- V_O near the interface of amorphous HfO2 deposited on monolayer WS2, 3.2 Å deep in the a-HfO2 layer measured from interface 1, bonded to 3 Hf: HSE06+D3(BJ) (remark: one site in one model; a lower structure may be missing; this method missed its lab check) ε(+2/+1) − E_VBM (monolayer WS2) 1.69 eV, transition level below conduction band of monolayer WS2 (+2/+1) 0.38 eV, thermodynamic transition level ε(+2/+1) relative to the valence band maximum of amorphous HfO2 2.97 eV, E_C − E_t (+2/+1, a-HfO2) 2.59 eV